Calculated properties

extra Zn atom in low-density amorphous SiO₂, charge state 0, averaged over cells; PBEsol on r2SCAN geometries (remark: not checked against measurements; the glass is a bond-switching model); migration energy barrier to a distance of 10 Å, referenced to the lowest site 0.25 eV
a single Pd adatom on Ni(111); RPBE (remark: the same calculation in r2SCAN+rVV10 missed its lab check on metal adatoms); energy change on adsorbing an isolated atom on the surface (negative if bound) -2.697 eV
water interstitial (H2O or 2 OH) in a-InGaZnO₄ (quench rate 270 K ps⁻¹), at a site beside a void where it rests at charge 0 as two hydroxyls, with O bonded to Ga at 1.99 Å, Zn at 2.02 Å, Zn at 2.03 Å, and O bonded to Ga at 2.03 Å, In at 2.26 Å, In at 2.46 Å, Fermi level at the conduction band minimum, against water vapour; DFT (r2SCAN) (remark: a learned potential made the glass; not checked against measurements, and a related check on crystals missed; without dispersion; one site in one model); energy required to form the defect in charge state 0 -1.68 eV
magnesium-doped ZrO₂ in the polar Pca2_1 phase, Mg on 3.12% of cation sites with compensating V_O on 1.56% of O sites, fully relaxed (zero stress), one Zr₃₁MgO₆₃ SQS realization, single ferroelectric domain, Voigt axes 1 ∥ long lattice vector and 3 ∥ P counted from fluorite; hybrid DFT (HSE06) (remark: not checked against measurements); e33 -1.24 C m⁻²; e31 -1.86 C m⁻²; e32 -1.74 C m⁻²; e15 -0.31 C m⁻²; e24 0.62 C m⁻²